Simulation summary

| Compound | Case | Theory | Remark | Result |
|---|---|---|---|---|
| gaseous As(OEt) | name: ethoxoarsenic | B2GP-PLYP-D3(BJ)//ωB97X-D3(BJ) | not checked against measurements | vertical ionization potential 8.05 eV; first adiabatic ionization energy 7.77 eV; vertical electron affinity 0.67 eV; adiabatic electron affinity E$_{ea}$ 0.80 eV; vertical detachment energy of the anion 0.88 eV |
| gaseous TiCl(OH)2 | name: chlorodihydroxotitanium | PBE0-D3(BJ)//ωB97X-D3(BJ) | not checked against measurements | vertical ionization potential 8.27 eV; first adiabatic ionization energy 7.94 eV; vertical electron affinity 0.25 eV |